Computed values

monoclinic HfO2 (space group P21/c), Ti on Hf's site next to interstitial Li, net spin 0 μB at charge +1 and 1 μB at charge 0 by HSE06 (remark: the host also self-traps holes; such values missed their lab check) → emission linewidth at 0 K for hole capture by the 0 charge state 0.50 eV
wurtzite AlN (space group P63mc), Re on Al's site, net spin 0 μB at charge +4 and 1 μB at charge +3 by r²SCAN (remark: an unsure charge correction; one charge would lose its carrier to a band; such values missed their lab check) → emission bandwidth at 0 K for electron capture by a center of charge +4 0.54 eV
4H-SiC, phosphorus incorporated on the silicon sublattice neighboring a vacancy on the silicon sublattice, Si_h–Si_k site pair, M(q = -2) = 1 μ_B, M(q = -3) = 0 μ_B by r²SCAN (remark: such values missed their lab check) → emission linewidth at 0 K for hole capture by the -3 charge state 0.31 eV
hexagonal La2O3 (space group P-3m1), C on O's site, net spin 0 μB at charge +4 and 1 μB at charge +3, in a metastable form at charge +3 by HISS (remark: it has rearranged away from the named sites; one charge is never the lowest (negative U); such values missed their lab check) → emission bandwidth at 0 K for electron capture by a center of charge +4 0.46 eV
α-quartz SiO2 (space group P3221, #154), aluminum incorporated on the silicon sublattice neighboring a vacancy on the oxygen sublattice, net spin moment: 1 μB for charge 0, 0 μB for charge -1 by r²SCAN (remark: one charge is never the lowest (negative U); such values missed their lab check) → emission bandwidth at 0 K for electron capture by a center of charge 0 0.77 eV, emission linewidth at 0 K for hole capture by the -1 charge state 0.65 eV
monoclinic ZrO2 (space group P21/c, #14), arsenic incorporated on the oxygen sublattice, O site with 3 Zr ligands, mean bond length 2.09 Å, net spin moment 1 μB when the charge is 0 and 0 μB when it is -1 by r²SCAN (remark: it has rearranged away from the named sites; one charge is never the lowest (negative U); such values missed their lab check) → emission bandwidth at 0 K for electron capture by a center of charge 0 0.48 eV
corundum (Al2O3), germanium incorporated on the aluminum sublattice, net spin moment: 1 μB for charge 0, 0 μB for charge -1 by HISS (remark: one charge is never the lowest (negative U); such values missed their lab check) → emission bandwidth at 0 K for electron capture by a center of charge 0 0.84 eV, emission linewidth at 0 K for hole capture by the -1 charge state 0.77 eV